Simulation summary

We ran DD-PBE0 on HSE06 geometries on N substituting for O adjacent to N substituting for O (N_O–N_O) in argutite (GeO2) (charge -1, spin 1/2, about C1 symmetry, nucleus: Ge with 5 O at 1.87 to 1.93 Å and 1 N at 1.90 Å, 1.9 Å from the atom with the most spin) and found that its quadrupole coupling eQVzz/h of ⁷³Ge is 33.4 MHz and its net spin on the atom (in its Voronoi cell) is -0.005 electrons.